Computed values

isolated Ta adatom on Pd(111) at an A step (square microfacet) by DFT (PBEsol) (remark: the adatom is metastable, as it's lower once it enters or rearranges the surface) → step attachment energy at the ascending step edge, relative to the terrace (negative if bound to the step) -1.662 eV